Simulation summary

formula & system & method & remark & result \\
\hline
a-HfO2 (6.7 OH/nm²) & reaction HfCl4 → HfCl3* + Cl* at a full inhibitor layer of 1,2-ethanedithiol (bound by ethanedithiol + OH* → C2H5S2* + H2O; 3.3 per nm²), slab cell with a surface area of 1.19 nm² & ωB97M-V//r2SCAN+rVV10 & not checked against measurements; one patch of a glass that a learned potential made & transition-state energy relative to the separated reactants -0.42 eV; activation barrier relative to the adsorbed state 0.84 eV; ΔETS = ETS(with inhibitor) − ETS(without inhibitor), best site on each surface 2.13 eV; final-state energy with products adsorbed, relative to reactants at infinite separation -0.75 eV \\
a-SiO2 surface covered with fluorine at 4.1 atoms/nm² & reaction F* + Hf(MeCp)2Me(OMe) → OMe* + Hf(MeCp)2MeF (Hf(MeCp)2Me(OMe) = methoxo(methyl)bis(methylcyclopentadienyl)hafnium), slab cell with a surface area of 1.45 nm² & optB88-vdW//r2SCAN+rVV10 & r2SCAN+rVV10 missed its lab check on barriers; a higher saddle may lie on the way; an unconfirmed saddle; one patch of a glass that a learned potential made; the slab has a lower form & transition-state energy relative to the separated reactants -0.40 eV \\
pristine Cu(111) & reaction [C3H2N2]H* + HfCl4 → [C3H2N2]HfCl3* + HCl at a full inhibitor layer of imidazole (bound by imidazole → C3H3N2* + ½ H2; 6.1 per nm²), less one molecule per cell,, slab cell with a surface area of 1.48 nm² & rev-vdW-DF2//r2SCAN+rVV10 & not checked against measurements & transition-state energy relative to the separated reactants 1.06 eV; activation barrier relative to the adsorbed state 1.77 eV; net reaction energy with reactants and products at infinite separation 1.20 eV \\
pristine W(110) & reaction HfCp(NMe2)3 → Hf(C5H5)(NMe2)2* + NMe2* (HfCp(NMe2)3 = (cyclopentadienyl)tris(dimethylamido)hafnium) at a full inhibitor layer of 1-octanethiol (bound by OctSH → C8H17S* + ½ H2; 6.1 per nm²), slab cell with a surface area of 1.48 nm² & optB88-vdW//r2SCAN+rVV10 & not checked against measurements; a structure isn't fully relaxed; a surface atom is drawn up, over an unknown barrier; from a constrained structure, not a true saddle & transition-state energy relative to the separated reactants 10.39 eV; activation barrier relative to the adsorbed state 11.09 eV; ΔETS = ETS(with inhibitor) − ETS(without inhibitor), best site on each surface 12.62 eV \\
clean (100) surface of TiN & reaction Co(iPr-amd)2 → C16H33CoN4* + H* (by C-H scission, with the H going to the surface's N; Co(iPr-amd)2 = bis(N,N'-diisopropylacetamidinato)cobalt), slab cell with a surface area of 1.78 nm² & r2SCAN+rVV10 & this method missed its lab check on barriers & transition-state energy relative to the separated reactants -1.63 eV \\
pristine Ru(0001) & reaction Ru(EtCp)2 → C14H17Ru* + H* (by C-H scission; Ru(EtCp)2 = bis(ethylcyclopentadienyl)ruthenium) at a full inhibitor layer of (tert-butyl)(dimethylamino)dimethylsilane (bound by SiMe2(tBu)(NMe2) → SiC8H20N* + ½ H2; 1.9 per nm²), slab cell with a surface area of 1.57 nm² & rev-vdW-DF2//r2SCAN+rVV10 & not checked against measurements; an unconfirmed saddle; the inhibitors move aside, over an unknown barrier & transition-state energy relative to the separated reactants 1.49 eV; activation barrier relative to the adsorbed state 2.24 eV; ΔETS = ETS(with inhibitor) − ETS(without inhibitor), best site on each surface 3.32 eV \\